First-principles data

Q: What does DFT-HSE06 give for a neutral vacant Ru site (Va_Ru) (site 2 of 2) in Mo2RuTe4 in P1, No. 1 (28-site supercell)?
A: The computed energy gap between occupied and unoccupied states is 0.067 eV.